According to PET-MAD-S 1.6 (machine-learned potential), WSiGe (Pmmn) has a volume of 14.2 Å³ per atom. According to PET-OMat-S (machine-learned potential), the (001) surface of PdSe2 (Pa-3) (6.3 Å film) has a surface energy of 0.19 J/m².